DFT results

Rb7H5S (Cmcm) / hybrid DFT (HSE06) / calculated minimum direct band gap 3.40 eV / bandgap calculated with spin–orbit coupling (SOC) 3.40 eV